First-principles data

With MS-B86bl, we obtain for Hf_Ta (site 1 of 2) in ordered TiTa0.5Nb0.5C in P3m1 (25% Hf-doped) a N(E) within ~0.4 eV of E_F of 0.732 states/eV per atom.
With LDA, we obtain for SnIn2Te4 in C2/m a N(E) within ~0.4 eV of E_F of 0.314 states/eV per atom.
Calculations on Cd4FeOTe2Se2 in C2 with SCAN+rVV10 (remark: doubtful: the run may have ended in a false, metastable or unconverged electronic or spin state) yield a N(E) within ~0.4 eV of E_F of 0.126 states/eV per atom and a spin polarization P close to the Fermi level of -82.84 %.
With r²SCAN+SOC, we obtain for Au_Pt (site 2 of 2) in MgScPt4Si2 in Amm2 (1 of 12 replaced) a N(E) within ~0.4 eV of E_F of 0.277 states/eV per atom.
Calculations on a neutral Hf vacancy (site 3 of 3) in Hf6VC7 in C2/m (42-atom cell) with r2SCAN (remark: doubtful: the average over energy may be far from the value at the Fermi level itself, and can even change the other way) yield a N(E) within ~0.4 eV of E_F of 0.211 states/eV per atom.
Calculations on ZrAuAl2 in P4/mmm with vdW-DF2 yield a N(E) within ~0.4 eV of E_F of 0.442 states/eV per atom.
With HSEsol, we obtain for Pb_Ag in hcp Ag in P63/mmc (1 of 36 replaced) a N(E) within ~0.4 eV of E_F of 0.222 states/eV per atom.
With PBEsol, we obtain for RbWCl6 in R-3m (remark: doubtful: a missing or small moment may come from starting with too little spin, or none) a N(E) within ~0.4 eV of E_F of 0.865 states/eV per atom.
With PBEsol, we obtain for AgGaSe2 in C2/m a N(E) within ~0.4 eV of E_F of 0.355 states/eV per atom.
With LDA, we obtain for MnZnSnSe4 in Imma a N(E) within ~0.4 eV of E_F of 0.329 states/eV per atom, a spin polarization P close to the Fermi level of 35.78 % and a maximum site-projected spin moment of 4.423 μ_B.
With PBEsol, we obtain for Au_Ni in HfPt2Ni in P4/mmm (12.5% Au-doped) a N(E) within ~0.4 eV of E_F of 0.424 states/eV per atom.
Calculations on Ti3Se4 in P63/m with OFR2 yield a N(E) within ~0.4 eV of E_F of 0.631 states/eV per atom.